Formula & System & Functional & Smallest distance between an silicon atom and any nickel atom [angstrom] & Smallest distance between an silicon atom and any aluminum atom [angstrom] & Bader-analysis charge state of the silicon solute (negative = electrons gained) [e] & GB expansion along the plane normal, referenced to the clean GB [angstrom] \\
\hline
Si-on-Al substitutional defect at a CsCl-type NiAl Σ5 (210)[001] symmetric tilt CSL boundary & boundary loaded with 2.73 solute atoms per nm² & r2SCAN meta-GGA & 2.31 & 2.82 & 0.28 & -0.04 \\